Computed values

* hexagonal dinickel phosphide: r²SCAN mean phonon frequency (Ni) 174 cm-1, mean phonon frequency (P) 317 cm-1
* ZrCu2Zn in Fm-3m, no. 225: r²SCAN mean phonon frequency (Zr) 171 cm-1, mean phonon frequency (Cu) 138 cm-1, mean phonon frequency (Zn) 146 cm-1
* KCuZrF7 in Cmcm, no. 63: r²SCAN mean phonon frequency (K) 108 cm-1, mean phonon frequency (Cu) 209 cm-1, mean phonon frequency (Zr) 247 cm-1, mean phonon frequency (F) 297 cm-1
* TaCrP in Pnma, no. 62: r²SCAN mean phonon frequency (Ta) 131 cm-1, mean phonon frequency (Cr) 272 cm-1, mean phonon frequency (P) 361 cm-1
* La4Ga2O9 in P21/c: r²SCAN mean phonon frequency (La) 135 cm-1, mean phonon frequency (Ga) 256 cm-1, mean phonon frequency (O) 382 cm-1
* Rh2Sn in Pnma, no. 62: r²SCAN mean phonon frequency (Rh) 145 cm-1, mean phonon frequency (Sn) 152 cm-1
* ordered Hf0.5Zr0.5S2 in C2/m, no. 12: r2SCAN+rVV10 mean phonon frequency (Hf) 109 cm-1, mean phonon frequency (Zr) 155 cm-1, mean phonon frequency (S) 257 cm-1
* SrCa2S3 in P-3m1, no. 164: r²SCAN mean phonon frequency (Sr) 127 cm-1, mean phonon frequency (Ca) 180 cm-1, mean phonon frequency (S) 210 cm-1
* Ca2HfMoO6 in P2_1/c, no. 14: r2SCAN+U mean phonon frequency (Ca) 207 cm-1, mean phonon frequency (Hf) 164 cm-1, mean phonon frequency (Mo) 251 cm-1, mean phonon frequency (O) 413 cm-1
* wurtz-stannite Ag2CdSiS4: r²SCAN mean phonon frequency (Ag) 68 cm-1, mean phonon frequency (Cd) 92 cm-1, mean phonon frequency (Si) 382 cm-1, mean phonon frequency (S) 259 cm-1
* Sr2AlNbO6 in Fm-3m: r²SCAN mean phonon frequency (Sr) 132 cm-1, mean phonon frequency (Al) 406 cm-1, mean phonon frequency (Nb) 273 cm-1, mean phonon frequency (O) 428 cm-1
* Sb10Se3 in R-3m, no. 166: r2SCAN+rVV10 mean phonon frequency (Sb) 102 cm-1, mean phonon frequency (Se) 105 cm-1
* CaTaSbO6 in P-31c: r²SCAN mean phonon frequency (Ca) 193 cm-1, mean phonon frequency (Ta) 167 cm-1, mean phonon frequency (Sb) 236 cm-1, mean phonon frequency (O) 461 cm-1
* Ba3AlF9 in Pnma, no. 62: r²SCAN mean phonon frequency (Ba) 103 cm-1, mean phonon frequency (Al) 467 cm-1, mean phonon frequency (F) 267 cm-1
* 6H-perovskite Ba3MgIr2O9: r²SCAN mean phonon frequency 301 cm-1, Debye temperature of the mean phonon frequency 578 K, widest phonon gap 75 cm-1, zero point energy 56.1 meV/atom, isochoric specific heat at 298 K 0.316 J/(g K)
* Sr3SF3 in R-3, no. 148: r²SCAN mean phonon frequency (Sr) 127 cm-1, mean phonon frequency (S) 211 cm-1, mean phonon frequency (F) 223 cm-1
* BaSi2B2O8 in Pnma, no. 62: r²SCAN mean phonon frequency (Ba) 101 cm-1, mean phonon frequency (Si) 609 cm-1, mean phonon frequency (B) 829 cm-1, mean phonon frequency (O) 553 cm-1
* Sr2Ru7O18 in P-1, no. 2: r²SCAN mean phonon frequency 369 cm-1, Debye temperature of the mean phonon frequency 708 K, widest phonon gap 59 cm-1, zero point energy 68.6 meV/atom, isochoric specific heat at 298 K 0.433 J/(g K)
* ScSe3 in Cmcm, no. 63: r2SCAN+rVV10 mean phonon frequency (Sc) 183 cm-1, mean phonon frequency (Se) 135 cm-1
* Ag3SbF12 in P-1, no. 2: r²SCAN mean phonon frequency 258 cm-1, Debye temperature of the mean phonon frequency 494 K, widest phonon gap 38 cm-1, zero point energy 47.9 meV/atom, isochoric specific heat at 298 K 0.504 J/(g K)
* Al2CrO5 in C2/c, no. 15: r2SCAN+U mean phonon frequency (Al) 414 cm-1, mean phonon frequency (Cr) 343 cm-1, mean phonon frequency (O) 516 cm-1
* MnPt7 in Fm-3m: r²SCAN mean phonon frequency (Mn) 181 cm-1, mean phonon frequency (Pt) 118 cm-1
* Sc3S4 in C2/m, no. 12: r²SCAN mean phonon frequency (Sc) 204 cm-1, mean phonon frequency (S) 252 cm-1
* CrMoSe4 in P-6m2, no. 187: r2SCAN+rVV10 mean phonon frequency 195 cm-1, Debye temperature of the mean phonon frequency 374 K, widest phonon gap 20 cm-1, zero point energy 36.3 meV/atom, isochoric specific heat at 298 K 0.297 J/(g K)